* Si at the symmetric Σ5 (310)[001] tilt GB in Mo (bcc), Mo-site substitution, solute areal density 3.19 nm⁻²: PBEsol + Landauer transport (remark: the same calculation in r2SCAN missed its lab check on pure metals' clean boundaries; the solute changed the boundary's structure) specific resistance added to the clean boundary's 0.303 fΩ m², specific resistance 0.939 fΩ m², mean electron reflection probability 54.3 %, Landauer conductance per area 0.5784 ×10¹⁵ S/m²
* Ag at the Σ11 (113) symmetric tilt boundary about [11̄0] in fcc Cu, Cu-site substitution, solute areal density 1.18 nm⁻²: PBEsol + Landauer transport (remark: the same calculation in r2SCAN missed its lab check on pure metals' clean boundaries; may not be converged) specific resistance added to the clean boundary's 0.0032 fΩ m², specific resistance 0.0683 fΩ m², mean electron reflection probability 7.21 %, Landauer conductance per area 1.054 ×10¹⁵ S/m²
* C at the (112̄1)[11̄00] symmetric tilt grain boundary in hcp Ru, solute in interstitial positions, 2.39 per nm² of boundary area: r2SCAN + Landauer transport (remark: this method missed its lab check on pure metals' clean boundaries) specific resistance added to the clean boundary's 0.145 fΩ m², specific resistance 0.541 fΩ m², mean electron reflection probability 45.9 %, Landauer conductance per area 0.8481 ×10¹⁵ S/m²
* interstitial C at the Σ3 (112)[1-10] symmetric tilt grain boundary in L12 Al3Sc, with 1.22 solute atoms per square nanometre: r2SCAN + Landauer transport (remark: this method missed its lab check on pure metals' clean boundaries; may not be converged) specific resistance added to the clean boundary's 0.11 fΩ m², specific resistance 1.89 fΩ m², mean electron reflection probability 51.5 %, Landauer conductance per area 0.2724 ×10¹⁵ S/m²
* fcc-Rh bicrystal with interstitial O at the asymmetric Σ27 (1 4̄ 1)/(1̄1 4̄ 5) interface, 35.4° misorientation, ML-potential energy ranking 1 of 146 (1 = lowest energy), solute loading 1.09 atoms per nm²: LAK + Landauer transport (remark: the same calculation in r2SCAN missed its lab check on pure metals' clean boundaries) specific resistance added to the clean boundary's -0.002 fΩ m², specific resistance 0.430 fΩ m², mean electron reflection probability (incident from the (1 -4 1) grain) 50.8 %, mean electron reflection probability (incident from the (-11 -4 5) grain) 50.3 %, Landauer conductance per area 1.176 ×10¹⁵ S/m²
* B at the Σ3 (111)[1-10] symmetric tilt grain boundary (coherent twin) in fcc Ir, interstitial, 1.3 solute atoms per nm²: PBEsol + Landauer transport (remark: the same calculation in r2SCAN missed its lab check on pure metals' clean boundaries; the solute hardly binds there; the solute's site lies off the boundary plane; may not be converged) specific resistance added to the clean boundary's 0.0296 fΩ m², specific resistance 0.126 fΩ m², mean electron reflection probability 19.4 %, Landauer conductance per area 1.542 ×10¹⁵ S/m²
* interstitial O atom at the asymmetrical (3 4̄ 0)/(2 1̄1 10) boundary of a Σ75 (52.2°) bicrystal of CsCl-type NiAl, ML-potential energy ranking 45 of 141 (1 = lowest energy), solute loading 0.81 atoms per nm²: LAK + Landauer transport (remark: the same calculation in r2SCAN missed its lab check on pure metals' clean boundaries; may not be converged) specific resistance added to the clean boundary's 0.066 fΩ m², specific resistance 0.844 fΩ m², mean electron reflection probability (incident from the (3 -4 0) grain) 46.2 %, mean electron reflection probability (incident from the (2 -11 10) grain) 46.8 %, Landauer conductance per area 0.5510 ×10¹⁵ S/m²
* Ag substituted for Si at the (011) twin boundary in TiSi₂ (C54 structure), coverage of 0.88 solute atoms per nm², with c the longest axis and a the shortest: LAK + Landauer transport (remark: the same calculation in r2SCAN missed its lab check on pure metals' clean boundaries; may not be converged) specific resistance added to the clean boundary's 0.314 fΩ m², specific resistance 1.13 fΩ m², mean electron reflection probability 41.0 %, Landauer conductance per area 0.3633 ×10¹⁵ S/m²
* CsCl-type RuAl Σ3 (112)[11̄0] symmetric tilt boundary with Mg replacing Ru, with 2.29 solute atoms per square nanometre: PBEsol + Landauer transport (remark: the same calculation in r2SCAN missed its lab check on pure metals' clean boundaries; the solute changed the boundary's structure; may not be converged) specific resistance added to the clean boundary's 0.523 fΩ m², specific resistance 1.15 fΩ m², mean electron reflection probability 61.0 %, Landauer conductance per area 0.5328 ×10¹⁵ S/m²
* bcc W Σ7(321)[1̄11] symmetric tilt GB with P solute, solute in interstitial positions, 1.06 per nm² of boundary area: r2SCAN + Landauer transport (remark: this method missed its lab check on pure metals' clean boundaries; may not be converged) specific resistance added to the clean boundary's 0.12 fΩ m², specific resistance 1.29 fΩ m², mean electron reflection probability 51.7 %, Landauer conductance per area 0.4014 ×10¹⁵ S/m²
* interstitial N at the (111) twin boundary in MnP-type NiSi, 0.88 solute atoms per nm²: r2SCAN + Landauer transport (remark: this method missed its lab check on pure metals' clean boundaries; may not be converged) specific resistance added to the clean boundary's -0.070 fΩ m², specific resistance 1.49 fΩ m², mean electron reflection probability 47.6 %, Landauer conductance per area 0.3205 ×10¹⁵ S/m²